Simulation summary

Compound & System & Theory & Remark & Lower limit of log10 of the uptake rate on Mo(110) over that on fluorinated HfO2 (550 °C) & Upper limit of log10 of the uptake rate on Mo(110) over that on fluorinated HfO2 (550 °C) \\
\hline
bare Mo(110) versus amorphous HfO2 with 6.7 F per nm² & initial uptake of MoF6 with no inhibitor, 10 Pa precursor partial pressure & transition-state theory on r²SCAN+rVV10 (no better than guessing on published processes) & this method missed its lab check on sticking probabilities; first steps on ideal surfaces, not a film's selectivity; one patch of a glass that a learned potential made; the limits are for a further step that takes 1 s or no time; the slab has a lower form; this approach missed its lab check on selectivity; uptake on Mo(110) may be too high & 0.0 & 2.5 \\